DFT results

Formula  Space group  Case  Functional  Calculated occupied-unoccupied gap [eV]
P1 Ru1 Sb1  Pmn21, orthorhombic  neutral Vac_{Sb} defect, 24-atom host supercell  hybrid DFT (HSE06)  0.000
InGa4Al3Sb8  Cm  As substituting for Sb (site 2 of 8), 1 in 24  rev-vdW-DF2  0.160